Simulation summary

Compound & Space group & Case & Functional & Result \\
\hline
Au1 Ge2 Sb1 Te5 & P3m1, no. 156 & - & PBE & mean atomic volume 28 A^3/atom \\
Al1 Ga1 N2 & P3m1, no. 156 & ε_biax = -1% in the (0001) plane & GLLB-SC & calculated band gap 4.6 eV \\